* hydroxylated α-cristobalite SiO2(101) with 4.9 single silanols per nm², reaction O-La(iPrCp)2* + O3 → O-La(iPrCp)(iPrCpO3)* (oxidant's insertion; following O-H* + La(iPrCp)3 → O-La(iPrCp)2* + iPrCpH; the grafted La is bonded to two O and two OH of the surface), 1.63 nm² surface cell: transition-state theory on RPBE//r²SCAN+rVV10 (remark: not checked against measurements; a barrierless path may exist; a higher saddle may lie on the way; one determinant describes ozone poorly; the reference surface relaxed to a lower form) log10 of the rate of crossing the barrier in s⁻¹ (from the gas at 1 Torr, per free site, 100 °C) -7.4, log10 of the rate of crossing the barrier in s⁻¹ (from the gas at 1 Torr, per free site, 200 °C) -5.6, log10 of the rate of crossing the barrier in s⁻¹ (from the gas at 1 Torr, per free site, 300 °C) -4.4, log10 of the rate of crossing the barrier in s⁻¹ (from the gas at 1 Torr, per free site, 400 °C) -3.5